Calculated properties

two-atom system of uncharged Rh and W in free space, lowest electronic state found, relative to the separated-atom limit; scalar-relativistic LDA (remark: not checked against measurements; lacks spin-orbit coupling, which matters here); interatomic potential energy U(r) at r = 1.1 Å: 132.2 eV; interatomic potential energy U(r) at r = 1.2 Å: 77.38 eV; interatomic potential energy U(r) at r = 1.3 Å: 43.65 eV; interatomic potential energy U(r) at r = 1.4 Å: 22.90 eV; interatomic potential energy U(r) at r = 1.5 Å: 10.24 eV; interatomic potential energy U(r) at r = 1.6 Å: 2.654 eV
an isolated pair of neutral Mg and Co atoms, lowest electronic state found, relative to the separate atoms; scalar-relativistic LDA (remark: not checked against measurements); interatomic potential energy U(r) at r = 0.45 Å: 869.9 eV; interatomic potential energy U(r) at r = 0.5 Å: 636.2 eV; interatomic potential energy U(r) at r = 0.6 Å: 364.0 eV; interatomic potential energy U(r) at r = 0.7 Å: 222.3 eV; interatomic potential energy U(r) at r = 0.8 Å: 136.7 eV; interatomic potential energy U(r) at r = 0.9 Å: 82.55 eV
two-atom system of uncharged In and Pt in free space, lowest electronic state found, relative to the separated-atom limit; scalar-relativistic ωB97M-V (remark: not checked against measurements); interatomic potential energy U(r) at r = 0.4 Å: 8376.8 eV; interatomic potential energy U(r) at r = 0.45 Å: 5824.1 eV; interatomic potential energy U(r) at r = 0.5 Å: 4181.8 eV; interatomic potential energy U(r) at r = 0.6 Å: 2312.1 eV; interatomic potential energy U(r) at r = 0.7 Å: 1329.0 eV; interatomic potential energy U(r) at r = 0.8 Å: 783.2 eV
two-atom system of uncharged N and Mo in free space, lowest electronic state found, relative to the separated-atom limit; scalar-relativistic r²SCAN (remark: not checked against measurements); interatomic potential energy U(r) at r = 0.45 Å: 823.8 eV; interatomic potential energy U(r) at r = 0.5 Å: 611.9 eV; interatomic potential energy U(r) at r = 0.6 Å: 349.5 eV; interatomic potential energy U(r) at r = 0.7 Å: 199.6 eV; interatomic potential energy U(r) at r = 0.8 Å: 110.9 eV; interatomic potential energy U(r) at r = 0.9 Å: 60.52 eV
an isolated pair of neutral Kr and Rh atoms, lowest electronic state found, relative to the separate atoms; scalar-relativistic ωB97M-V (remark: not checked against measurements); interatomic potential energy U(r) at r = 0.3 Å: 9878.7 eV; interatomic potential energy U(r) at r = 0.35 Å: 6644.2 eV; interatomic potential energy U(r) at r = 0.4 Å: 4706.4 eV; interatomic potential energy U(r) at r = 0.45 Å: 3345.2 eV; interatomic potential energy U(r) at r = 0.5 Å: 2386.5 eV; interatomic potential energy U(r) at r = 0.6 Å: 1316.0 eV
an isolated pair of neutral Mo and I atoms, lowest electronic state found, relative to the separate atoms; scalar-relativistic r²SCAN (remark: not checked against measurements); interatomic potential energy U(r) at r = 0.35 Å: 8576.2 eV; interatomic potential energy U(r) at r = 0.4 Å: 5899.5 eV; interatomic potential energy U(r) at r = 0.45 Å: 4247.4 eV; interatomic potential energy U(r) at r = 0.5 Å: 3161.5 eV; interatomic potential energy U(r) at r = 0.6 Å: 1818.5 eV; interatomic potential energy U(r) at r = 0.7 Å: 1054.1 eV
two-atom system of uncharged Ca and Ba in free space, lowest electronic state found, relative to the separated-atom limit; scalar-relativistic ωB97M-V (remark: not checked against measurements); interatomic potential energy U(r) at r = 2.2 Å: 4.352 eV; interatomic potential energy U(r) at r = 2.4 Å: 2.763 eV; interatomic potential energy U(r) at r = 2.6 Å: 1.962 eV; interatomic potential energy U(r) at r = 2.8 Å: 1.534 eV; interatomic potential energy U(r) at r = 3 Å: 1.315 eV; interatomic potential energy U(r) at r = 3.25 Å: 0.982 eV
an isolated pair of neutral Ge and Pd atoms, lowest electronic state found, relative to the separate atoms; scalar-relativistic r²SCAN (remark: not checked against measurements); interatomic potential energy U(r) at r = 0.3 Å: 9154.5 eV; interatomic potential energy U(r) at r = 0.35 Å: 6111.8 eV; interatomic potential energy U(r) at r = 0.4 Å: 4265.6 eV; interatomic potential energy U(r) at r = 0.45 Å: 3081.6 eV; interatomic potential energy U(r) at r = 0.5 Å: 2198.5 eV; interatomic potential energy U(r) at r = 0.6 Å: 1165.2 eV
an isolated pair of neutral Te and Tl atoms, lowest electronic state found, relative to the separate atoms; scalar-relativistic PBE0 (remark: not checked against measurements; lacks spin-orbit coupling, which matters here); interatomic potential energy U(r) at r = 1.2 Å: 149.1 eV; interatomic potential energy U(r) at r = 1.3 Å: 96.61 eV; interatomic potential energy U(r) at r = 1.4 Å: 62.99 eV; interatomic potential energy U(r) at r = 1.5 Å: 41.07 eV; interatomic potential energy U(r) at r = 1.6 Å: 26.55 eV; interatomic potential energy U(r) at r = 1.8 Å: 10.22 eV
an isolated pair of neutral F and Te atoms, lowest electronic state found, relative to the separate atoms; scalar-relativistic PBE0 (remark: not checked against measurements); interatomic potential energy U(r) at r = 0.2 Å: 8544.7 eV; interatomic potential energy U(r) at r = 0.25 Å: 5260.6 eV; interatomic potential energy U(r) at r = 0.3 Å: 3467.3 eV; interatomic potential energy U(r) at r = 0.35 Å: 2416.1 eV; interatomic potential energy U(r) at r = 0.4 Å: 1735.3 eV; interatomic potential energy U(r) at r = 0.45 Å: 1258.8 eV
two-atom system of uncharged Cl and Hf in free space, lowest electronic state found, relative to the separated-atom limit; scalar-relativistic r²SCAN (remark: not checked against measurements); interatomic potential energy U(r) at r = 0.3 Å: 7159.3 eV; interatomic potential energy U(r) at r = 0.35 Å: 4779.0 eV; interatomic potential energy U(r) at r = 0.4 Å: 3308.2 eV; interatomic potential energy U(r) at r = 0.45 Å: 2332.1 eV; interatomic potential energy U(r) at r = 0.5 Å: 1667.0 eV; interatomic potential energy U(r) at r = 0.6 Å: 906.2 eV
an isolated pair of neutral Na and Ag atoms, lowest electronic state found, relative to the separate atoms; scalar-relativistic LDA (remark: not checked against measurements); interatomic potential energy U(r) at r = 0.5 Å: 1004.8 eV; interatomic potential energy U(r) at r = 0.6 Å: 566.2 eV; interatomic potential energy U(r) at r = 0.7 Å: 337.9 eV; interatomic potential energy U(r) at r = 0.8 Å: 211.0 eV; interatomic potential energy U(r) at r = 0.9 Å: 135.5 eV; interatomic potential energy U(r) at r = 1 Å: 87.94 eV
two-atom system of uncharged Mg and Rb in free space, lowest electronic state found, relative to the separated-atom limit; scalar-relativistic ωB97M-V (remark: not checked against measurements); interatomic potential energy U(r) at r = 0.2 Å: 8467.7 eV; interatomic potential energy U(r) at r = 0.25 Å: 5300.4 eV; interatomic potential energy U(r) at r = 0.3 Å: 3463.8 eV; interatomic potential energy U(r) at r = 0.35 Å: 2361.6 eV; interatomic potential energy U(r) at r = 0.4 Å: 1679.0 eV; interatomic potential energy U(r) at r = 0.45 Å: 1238.5 eV
two-atom system of uncharged F and La in free space, lowest electronic state found, relative to the separated-atom limit; scalar-relativistic r²SCAN (remark: not checked against measurements; r2SCAN's free La atom has a configuration that isn't the lowest in CCSD(T)); interatomic potential energy U(r) at r = 0.8 Å: 199.0 eV; interatomic potential energy U(r) at r = 0.9 Å: 115.7 eV; interatomic potential energy U(r) at r = 1 Å: 66.40 eV; interatomic potential energy U(r) at r = 1.1 Å: 37.48 eV; interatomic potential energy U(r) at r = 1.2 Å: 20.38 eV; interatomic potential energy U(r) at r = 1.3 Å: 10.01 eV
two-atom system of uncharged Li and Sr in free space, lowest electronic state found, relative to the separated-atom limit; scalar-relativistic LDA (remark: not checked against measurements); interatomic potential energy U(r) at r = 0.8 Å: 74.14 eV; interatomic potential energy U(r) at r = 0.9 Å: 50.73 eV; interatomic potential energy U(r) at r = 1 Å: 35.03 eV; interatomic potential energy U(r) at r = 1.1 Å: 24.28 eV; interatomic potential energy U(r) at r = 1.2 Å: 16.93 eV; interatomic potential energy U(r) at r = 1.3 Å: 11.95 eV
two-atom system of uncharged Se and Ag in free space, lowest electronic state found, relative to the separated-atom limit; scalar-relativistic PBE0 (remark: not checked against measurements); interatomic potential energy U(r) at r = 2.2 Å: -1.878 eV
two-atom system of uncharged Y and Hg in free space, lowest electronic state found, relative to the separated-atom limit; scalar-relativistic CCSD(T) (remark: not checked against measurements); interatomic potential energy U(r) at r = 3 Å: -0.073 eV
two-atom system of uncharged Sr and I in free space, lowest electronic state found, relative to the separated-atom limit; scalar-relativistic ωB97M-V (remark: not checked against measurements); interatomic potential energy U(r) at r = 0.35 Å: 7993.7 eV; interatomic potential energy U(r) at r = 0.4 Å: 5494.5 eV; interatomic potential energy U(r) at r = 0.45 Å: 3916.0 eV; interatomic potential energy U(r) at r = 0.5 Å: 2898.9 eV; interatomic potential energy U(r) at r = 0.6 Å: 1692.2 eV; interatomic potential energy U(r) at r = 0.7 Å: 1012.3 eV
two-atom system of uncharged Sc and Os in free space, lowest electronic state found, relative to the separated-atom limit; scalar-relativistic ωB97M-V (remark: not checked against measurements; lacks spin-orbit coupling, which matters here); interatomic potential energy U(r) at r = 1 Å: 131.4 eV; interatomic potential energy U(r) at r = 1.1 Å: 78.41 eV; interatomic potential energy U(r) at r = 1.2 Å: 45.93 eV; interatomic potential energy U(r) at r = 1.3 Å: 25.73 eV; interatomic potential energy U(r) at r = 1.4 Å: 13.33 eV; interatomic potential energy U(r) at r = 1.5 Å: 5.968 eV
an isolated pair of neutral Be and Al atoms, lowest electronic state found, relative to the separate atoms; scalar-relativistic Hartree-Fock (remark: not checked against measurements); interatomic potential energy U(r) at r = 2 Å: 0.308 eV; interatomic potential energy U(r) at r = 2.2 Å: -0.164 eV
two-atom system of uncharged F and V in free space, lowest electronic state found, relative to the separated-atom limit; scalar-relativistic LDA (remark: not checked against measurements); interatomic potential energy U(r) at r = 0.9 Å: 43.55 eV; interatomic potential energy U(r) at r = 1 Å: 24.31 eV; interatomic potential energy U(r) at r = 1.1 Å: 11.85 eV; interatomic potential energy U(r) at r = 1.2 Å: 3.865 eV; interatomic potential energy U(r) at r = 1.3 Å: -1.025 eV; interatomic potential energy U(r) at r = 1.4 Å: -3.886 eV
two-atom system of uncharged Li and Mg in free space, lowest electronic state found, relative to the separated-atom limit; scalar-relativistic CCSD(T) (remark: not checked against measurements); interatomic potential energy U(r) at r = 1.2 Å: 8.884 eV; interatomic potential energy U(r) at r = 1.3 Å: 6.977 eV; interatomic potential energy U(r) at r = 1.4 Å: 5.554 eV; interatomic potential energy U(r) at r = 1.5 Å: 4.438 eV; interatomic potential energy U(r) at r = 1.6 Å: 3.540 eV; interatomic potential energy U(r) at r = 1.8 Å: 2.229 eV
two-atom system of uncharged Mo and Lu in free space, lowest electronic state found, relative to the separated-atom limit; scalar-relativistic PBE0 (remark: not checked against measurements); interatomic potential energy U(r) at r = 0.8 Å: 584.4 eV; interatomic potential energy U(r) at r = 0.9 Å: 347.4 eV; interatomic potential energy U(r) at r = 1 Å: 208.4 eV; interatomic potential energy U(r) at r = 1.1 Å: 126.8 eV; interatomic potential energy U(r) at r = 1.2 Å: 78.10 eV; interatomic potential energy U(r) at r = 1.3 Å: 48.29 eV
two-atom system of uncharged As and Kr in free space, lowest electronic state found, relative to the separated-atom limit; scalar-relativistic CCSD(T) (remark: not checked against measurements); interatomic potential energy U(r) at r = 0.6 Å: 1081.4 eV; interatomic potential energy U(r) at r = 0.7 Å: 601.5 eV; interatomic potential energy U(r) at r = 0.8 Å: 357.4 eV; interatomic potential energy U(r) at r = 0.9 Å: 226.0 eV; interatomic potential energy U(r) at r = 1 Å: 149.3 eV; interatomic potential energy U(r) at r = 1.1 Å: 100.8 eV
two-atom system of uncharged As and Os in free space, lowest electronic state found, relative to the separated-atom limit; scalar-relativistic Hartree-Fock (remark: not checked against measurements; lacks spin-orbit coupling, which matters here); interatomic potential energy U(r) at r = 1 Å: 197.7 eV; interatomic potential energy U(r) at r = 1.1 Å: 126.5 eV; interatomic potential energy U(r) at r = 1.2 Å: 80.83 eV; interatomic potential energy U(r) at r = 1.3 Å: 51.88 eV; interatomic potential energy U(r) at r = 1.4 Å: 33.00 eV; interatomic potential energy U(r) at r = 1.5 Å: 20.47 eV
two-atom system of uncharged F and Cd in free space, lowest electronic state found, relative to the separated-atom limit; scalar-relativistic r²SCAN (remark: not checked against measurements); interatomic potential energy U(r) at r = 1.1 Å: 41.12 eV; interatomic potential energy U(r) at r = 1.2 Å: 24.20 eV; interatomic potential energy U(r) at r = 1.3 Å: 13.35 eV; interatomic potential energy U(r) at r = 1.4 Å: 6.523 eV; interatomic potential energy U(r) at r = 1.5 Å: 2.322 eV; interatomic potential energy U(r) at r = 1.6 Å: -0.190 eV
two-atom system of uncharged Cr and Nb in free space, lowest electronic state found, relative to the separated-atom limit; scalar-relativistic LDA (remark: not checked against measurements); interatomic potential energy U(r) at r = 1.2 Å: 26.69 eV; interatomic potential energy U(r) at r = 1.3 Å: 12.06 eV; interatomic potential energy U(r) at r = 1.4 Å: 3.509 eV; interatomic potential energy U(r) at r = 1.5 Å: -1.164 eV; interatomic potential energy U(r) at r = 1.6 Å: -3.404 eV; interatomic potential energy U(r) at r = 1.8 Å: -4.495 eV
two-atom system of uncharged F and Tl in free space, lowest electronic state found, relative to the separated-atom limit; scalar-relativistic Hartree-Fock (remark: not checked against measurements); interatomic potential energy U(r) at r = 0.25 Å: 7065.4 eV; interatomic potential energy U(r) at r = 0.3 Å: 4547.0 eV; interatomic potential energy U(r) at r = 0.35 Å: 3064.9 eV; interatomic potential energy U(r) at r = 0.4 Å: 2149.7 eV; interatomic potential energy U(r) at r = 0.45 Å: 1548.6 eV; interatomic potential energy U(r) at r = 0.5 Å: 1133.9 eV
an isolated pair of neutral B and Bi atoms, lowest electronic state found, relative to the separate atoms; scalar-relativistic r²SCAN (remark: not checked against measurements); interatomic potential energy U(r) at r = 0.2 Å: 6618.2 eV; interatomic potential energy U(r) at r = 0.25 Å: 4133.2 eV; interatomic potential energy U(r) at r = 0.3 Å: 2729.2 eV; interatomic potential energy U(r) at r = 0.35 Å: 1860.4 eV; interatomic potential energy U(r) at r = 0.4 Å: 1311.5 eV; interatomic potential energy U(r) at r = 0.45 Å: 953.9 eV
an isolated pair of neutral Li and As atoms, lowest electronic state found, relative to the separate atoms; scalar-relativistic Hartree-Fock (remark: not checked against measurements); interatomic potential energy U(r) at r = 0.8 Å: 52.10 eV; interatomic potential energy U(r) at r = 0.9 Å: 34.09 eV; interatomic potential energy U(r) at r = 1 Å: 23.36 eV; interatomic potential energy U(r) at r = 1.1 Å: 16.64 eV; interatomic potential energy U(r) at r = 1.2 Å: 12.21 eV; interatomic potential energy U(r) at r = 1.3 Å: 9.157 eV
two-atom system of uncharged Li and Be in free space, lowest electronic state found, relative to the separated-atom limit; scalar-relativistic r²SCAN (remark: not checked against measurements); interatomic potential energy U(r) at r = 0.25 Å: 261.2 eV; interatomic potential energy U(r) at r = 0.3 Å: 185.2 eV; interatomic potential energy U(r) at r = 0.35 Å: 134.0 eV; interatomic potential energy U(r) at r = 0.4 Å: 98.50 eV; interatomic potential energy U(r) at r = 0.45 Å: 73.45 eV; interatomic potential energy U(r) at r = 0.5 Å: 55.59 eV
two-atom system of uncharged As and Ba in free space, lowest electronic state found, relative to the separated-atom limit; scalar-relativistic MP2 (remark: not checked against measurements; less sure, as one determinant describes the pair poorly); interatomic potential energy U(r) at r = 1.6 Å: 21.28 eV